We ran CCSD(T)//ωB97X-D3(BJ) on ion-pair production in the gas phase (e + TiH₂F₂ → TiHF₂⁺ + H⁻ + e) (remark: not checked against measurements) and found that its 0 K thermochemical threshold energy is 10.68 eV.